Simulation summary

DFT-PBEsol run on La2RhGa (010) [#11], 5.9 Å film finished: work function = 2.93 eV
r²SCAN+SOC run on YPtSn (10-10) [#189], 12.9 Å film finished: work function = 3.29 eV
BLYP run on MgSc2Au2 (100) [#127], 19.1 Å film finished: work function = 2.70 eV
HSEsol run on MgLaRhGe2 [I-4m2], (100) surface, 6.2 Å film finished: work function = 3.70 eV
DFT-PBEsol run on TiVW (100) [#129], 10.8 Å film finished: work function = 3.90 eV
r²SCAN+D3(BJ)-ATM run on Ag2Cu2In (10-11) [#166], 10.0 Å film finished: work function = 4.01 eV
DFT-r2SCAN run on NiV2S4 [C2/m], (010) surface, 7.9 Å film finished: work function = 5.16 eV
DFT (LDA) run on Ni3Cu7 (010) [#12], 7.1 Å film finished: work function = 5.10 eV
DFT-PBEsol run on Ta3Mo2Fe (110) [#123], 6.7 Å film finished: work function = 4.76 eV
WC run on Pd4Au3Sn2 (010) [#12], 8.3 Å film finished: work function = 4.73 eV
SCAN+rVV10 run on Hf8Sn (100) [#139], 9.5 Å film finished: work function = 3.66 eV
DFT-HSE06 run on Co2NiAg [I4/mmm], (100) surface, 7.1 Å film finished: work function = 3.92 eV